Computed values

## SnGeSi [Imm2]
OFR2 results
remark: doubtful: it relaxed to a cell whose proportions differ from the given one's by over 8%
V/N: 20.2 Å³/atom